Compound & Theory & Remark & F-Si bond length in the transition state (breaking bond) [angstrom] & net adsorbate charge at the transition state from Bader analysis [e] & ZPE correction to E$_a$,fwd [eV] \\
\hline
the reaction SiHF2* → SiHF* + F* on Ni/Si-terminated NiSi(111) & rev-vdW-DF2 & the saddle has no imaginary mode on a rigid slab & 1.97 & -0.43 & -0.04 \\